First-principles data

| crystal | case | functional | remark | result |
|---|---|---|---|---|
| dissociation of adsorbed Pt(PF₃) into Pt* and PF₃* on Pt(111) | - | harmonic transition-state theory on optB88-vdW//rev-vdW-DF2 | the same calculation in rev-vdW-DF2 missed its lab check on barriers | log10 of the forward rate constant in s⁻¹ (200 °C) 6.4; log10 of the forward rate constant in s⁻¹ (300 °C) 7.5; log10 of the forward rate constant in s⁻¹ (400 °C) 8.2; log10 of the backward rate constant in s⁻¹ (300 °C, per site at unit coverages) 10.1 |
| diffusion of Ru within the plane of the Σ3 (111)/[11̄0] symmetric tilt GB of FCC Ir | - | RPBE | the same calculation in r2SCAN missed its lab check | migration barrier of the pair of substitutional Ru and a vacancy on Ir sites (along [1-10]) 2.26 eV; migration barrier of the pair of substitutional Ru and a vacancy on Ir sites (along [11-2]) 2.26 eV |
| acid hydrolysis of the Si–O bond in the SiO₂ cluster model Si(OH)₃-OSi(OSiH₃)₃ by aqueous H₃O⁺ | plus 3 explicit H2O, etchant conc. 1 M, proceeding associatively | LC-ωPBE-D3(BJ)/SMD//B3LYP-D4 | this method missed its lab check; the change with temperature is unreliable; probably too high, as the hydronium must stay beside the bond | log10 of the Eyring rate per bond in s⁻¹ (80 °C, 1 mol/L of etchant) -1.9; log10 of the Eyring rate per bond in s⁻¹ (160 °C, 1 mol/L of etchant) -1.2 |
| amorphous indium gallium zinc oxide with an atomic ratio of In:Ga:Zn = 10:1:1 | Zn atom (bonded to 4 O at 1.86 to 2.18 Å), defect-free, melt-quenched sample 7 | r2SCAN with semicore states | such values missed their lab check; a learned potential made the glass | quadrupole coupling C_Q of ⁶⁷Zn 51.0 MHz |